## InAlAsSb in R3m, S_{As} defect, site fraction 1/7
optB88-vdW results
remark: doubtful
density of states within about 0.4 eV of the Fermi energy: 0.139 states/eV per atom

## HfTiS2Se2 in Pm, Bi_{Se} defect (next to 1 Hf and 2 Ti), site fraction 1/8
PBE+D3(BJ) results
density of states within about 0.4 eV of the Fermi energy: 0.409 states/eV per atom

## CoPt2NiSi4 in Pm, neutral Si vacancy (site 2 of 4), 32-atom cell
DFT-LDA results
density of states within about 0.4 eV of the Fermi energy: 0.348 states/eV per atom

## Nb5SbO6 in I4/mmm
r²SCAN+rVV10 results
density of states within about 0.4 eV of the Fermi energy: 0.334 states/eV per atom

## TaNbC2 (tantalum niobium carbide) in R-3m, Ta_{Nb} (q = 0) defect, 28-atom supercell
r²SCAN+SOC results
density of states within about 0.4 eV of the Fermi energy: 0.319 states/eV per atom

## NbWTe4 in P-6m2, neutral W-on-Te antisite (next to 3 W), 24-atom cell
DFT-LDA results
density of states within about 0.4 eV of the Fermi energy: 0.601 states/eV per atom

## cubic LuCu5, Pd_{Cu} defect (16-fold site), site fraction 1/20
GGA-PBEsol results
density of states within about 0.4 eV of the Fermi energy: 0.493 states/eV per atom

## manganese(II) telluride (MnTe) in P63/mmc, (11-20) facet, 4.2 Å thick layer
GGA-PBE results
remark: not the ground state
density of states within about 0.4 eV of the Fermi energy: 0.770 states/eV per atom
spin polarization around the Fermi energy: 12.12 %
largest local spin magnetic moment μ_spin: 3.933 μB

## Cu2OSe in C2, Sb_{Se} defect, site fraction 1/8
DFT-LDA results
density of states within about 0.4 eV of the Fermi energy: 0.383 states/eV per atom

## In3GaN2As2 in P-4m2, Sn_{As} defect (site 2 of 3), 12.5% Sn-doped
GGA-PBEsol results
density of states within about 0.4 eV of the Fermi energy: 0.245 states/eV per atom

## corundum-type titanium sesquioxide in R-3c
r²SCAN results
density of states within about 0.4 eV of the Fermi energy: 0.372 states/eV per atom

## TiNbB4 in P-3m1, neutral B vacancy, 54-atom cell
r²SCAN results
density of states within about 0.4 eV of the Fermi energy: 0.215 states/eV per atom

## TiTa2Nb2N5 (titanium tantalum niobium nitride) in C2/m, O_{N} defect (next to 2 Nb, 3 Ta and 1 Ti), 5% O-doped
r²SCAN results
density of states within about 0.4 eV of the Fermi energy: 0.342 states/eV per atom

## BaSrPb6 intermetallic in Fm-3m
GGA-PBE results
density of states within about 0.4 eV of the Fermi energy: 0.462 states/eV per atom
G_H: 20.12 GPa
Young's modulus (Voigt–Reuss–Hill average): 50.60 GPa
ν_VRH: 0.257
v_L (polycrystal): 2.583 km s⁻¹
speed of sound (shear waves, polycrystal): 1.477 km s⁻¹

## FeCo2Ni intermetallic in P4/mmm, Zn_{Fe} defect, 25% Zn-doped
AM05 results
density of states within about 0.4 eV of the Fermi energy: 1.105 states/eV per atom
spin polarization around the Fermi energy: -48.13 %
net spin magnetisation per cell: 21.87 μB
largest local spin magnetic moment μ_spin: 2.512 μB

## manganese diboride (MnB2) in P6/mmm
revPBE results
remark: not the ground state
density of states within about 0.4 eV of the Fermi energy: 0.367 states/eV per atom
spin polarization around the Fermi energy: 4.83 %
largest local spin magnetic moment μ_spin: 2.020 μB
experiment: ordered moment = 2.6 μB (for Mn, 77 K)

## Mg2Ag3In3 in P-6m2, neutral Ag-on-Mg antisite (site 2 of 2), 24-atom cell
GGA-PBE results
remark: doubtful
density of states within about 0.4 eV of the Fermi energy: 0.322 states/eV per atom

## RuRh2CoAl4 in P4mm
r²SCAN results
density of states within about 0.4 eV of the Fermi energy: 0.301 states/eV per atom

## ZrNbCN in R3m
revTPSS results
density of states within about 0.4 eV of the Fermi energy: 0.320 states/eV per atom

## HfTaAlC (hafnium tantalum aluminum carbide) in P-3m1, In_{Al} defect, site fraction 1/8
GGA-PBE results
density of states within about 0.4 eV of the Fermi energy: 0.327 states/eV per atom

## Mo6AlSi (molybdenum aluminum silicide) in Pm-3, V_{Al} (q = 0) defect, 32-atom supercell
GGA-PBE results
density of states within about 0.4 eV of the Fermi energy: 0.479 states/eV per atom

## CSi7 in Amm2, V_{Si} (q = 0) defect (site 3 of 5), 32-atom supercell
GFN1-xTB (tight binding) results
density of states within about 0.4 eV of the Fermi energy: 0.368 states/eV per atom

## TaSnS4 (tantalum tin sulfide) in P2/m, V_{S} (q = 0) defect (next to 2 Sn and 1 Ta), 24-atom supercell
PBE+D3(BJ) results
density of states within about 0.4 eV of the Fermi energy: 0.267 states/eV per atom

## TiTaCN in R3m, V_{Ta} (q = 0) defect, 28-atom supercell
rev-vdW-DF2 results
density of states within about 0.4 eV of the Fermi energy: 0.277 states/eV per atom

## nickel (Ni), Co_{Ni} defect, site fraction 1/27
GGA-PBEsol results
density of states within about 0.4 eV of the Fermi energy: 1.466 states/eV per atom
spin polarization around the Fermi energy: -67.11 %
largest local spin magnetic moment μ_spin: 1.792 μB

## TaSiC2 in P63mc, V_{Si} (q = 0) defect, 32-atom supercell
GGA-PBEsol results
density of states within about 0.4 eV of the Fermi energy: 0.342 states/eV per atom

## LaNiSi (lanthanum nickel silicide) in I41md, -1.5% biaxial strain in the (001) plane, indexed on the ordered cell
r²SCAN+rVV10 results
density of states within about 0.4 eV of the Fermi energy: 0.710 states/eV per atom

## GaAl5As2P4 in Cm, Se_{P} defect (site 2 of 4), site fraction 1/12
revPBE results
density of states within about 0.4 eV of the Fermi energy: 0.190 states/eV per atom

## TaTiSi2 (tantalum titanium silicide) in R-3m, O_{i} (q = 0) defect, 28-atom supercell
GGA-PBE results
density of states within about 0.4 eV of the Fermi energy: 0.521 states/eV per atom

## Co3NiSi8 in Pm-3m, Ru substituting for Ni, 1 in 4
r²SCAN results
density of states within about 0.4 eV of the Fermi energy: 0.303 states/eV per atom

## NbPt2Si3 (niobium platinum silicide) in Pmc21, As_{Si} defect (next to 1 Nb, 5 Pt and 2 Si), site fraction 1/12
GGA-PBEsol results
density of states within about 0.4 eV of the Fermi energy: 0.286 states/eV per atom

## W2ReMoS7Se in Pm
optB88-vdW results
density of states within about 0.4 eV of the Fermi energy: 0.226 states/eV per atom